Simulation summary

Task: estimate the PET-OMat-S (machine-learned potential) result for NbRuCo2 (P4/mmm, No. 123) (lattice parameters set to VRuCo2 values) (remark: without LO-TO splitting).
Answer: highest-frequency Γ mode without LO–TO splitting 304 1/cm

Q: What does HSE12s give for V10CrMo (C2/m, No. 12) (remark: doubtful: it relaxed to a cell whose proportions differ from the given one's by over 8%)?
A: The average volume per atom is 13.0 Å3/atom.

Q: What does HSE06+BSE give for MgGa2HfO6 (R3, No. 146) (+2.4% uniaxial deformation along [11-20], cell otherwise fixed)?
A: The refractive index at 589 nm including excitonic effects is 2.086.

Task: estimate the evGW0@r2SCAN result for AlB2PAs2 (Imm2, No. 44).
Answer: computed minimum vertical band gap 2.110 eV

Task: estimate the LDA result for SnSeTe (P3m1, No. 156).
Answer: D(E) averaged from about 0.2 eV below to about 0.2 eV above EF 0.604 states/eV per atom and mean Fermi speed 7.003 10⁵ m/s

Q: What does AK13 give for Na2InGaS4 (I-4)?
A: The computed band gap Eg is 3.93 eV.

Q: What does HSE06 give for Y2Ga3N5 (Imm2, No. 44)?
A: The average volume per atom is 12.7 Å3/atom.

Q: What does HSE06 give for Y2SnAlC (P4/mmm)?
A: The lowest q = 0 optical phonon frequency ν_opt (minus sign if imaginary) is 91.10 1/cm.

Task: estimate the HSE06 result for Ca3ZnAl3Ga2 (P-62m, No. 189) (lattice parameters set to Ca3ZnAl3Sn2 values).
Answer: D(E) averaged from about 0.2 eV below to about 0.2 eV above EF 0.382 states/eV per atom

Q: What does LDA give for FeB-type hafnium monoboride (Pnma, No. 62)?
A: The computed band gap Eg is 0.00 eV.
In experiments on HfB (phase not stated), the band gap is 0 eV (a metal, no gap).

Q: What does PET-OMat-S (machine-learned potential) give for CoNiAl2 (Pmc21)?
A: The lowest q = 0 optical phonon frequency ν_opt (minus sign if imaginary) is 73.58 1/cm.

Task: estimate the rSCAN result for ZrCdZn2 (F-43m).
Answer: D(E) averaged from about 0.2 eV below to about 0.2 eV above EF 0.364 states/eV per atom and mean Fermi speed 5.123 10⁵ m/s

Q: What does HSE06 give for ordered Cd0.5Zn0.5Te (Pmm2, No. 25) ((001) plane strained biaxially by +2%)?
A: The lowest q = 0 optical phonon frequency ν_opt (minus sign if imaginary) is 30.40 1/cm.

Task: estimate the PBEsol result for Ti7MnGe4 (C2/m) (remark: doubtful: the cell and its end members may not have kept one structure).
Answer: excess enthalpy over a mechanical mixture of I4/mmm Mn2Ge and I4/mmm Ti2Ge -72.88 meV/atom

Q: What does PBEsol give for copper trifluoride (CuF3) (R-3c, No. 167) ((10-10) plane strained biaxially by +2.4%)?
A: The computed band gap Eg is 0.00 eV.

Task: estimate the r²SCAN result for SrPt2Hg3 (P6/mmm) (remark: without LO-TO splitting).
Answer: highest-frequency Γ mode without LO–TO splitting 167 1/cm